Computed values

compound; space group; theory; result; lab value
NaLiHSiB3O8; P21/c; LAK; "unit-cell parameter a 6.737 Å; unit-cell edge length b 13.772 Å; lattice parameter c 7.656 Å; angle between the a and c axes 124.07 degrees"; -
aluminum antimonide; -; revPBE; "isotropic shear modulus 28.9 GPa; polycrystalline elastic modulus E 72.0 GPa; Poisson's ratio (polycrystalline average) 0.245; elastic stiffness c11 74.5 GPa; elastic stiffness c12 33.2 GPa; elastic stiffness c13 33.2 GPa"; shear modulus = 33 GPa (polycrystal, 298 K), Young's modulus = 83 GPa (polycrystal, 298 K), Poisson's ratio = 0.33 (zincblende), C11 = 89.39 GPa (sphalerite, 300 K, ultrasonic wave propagation), C12 = 43.41 GPa (single crystal, 298 K)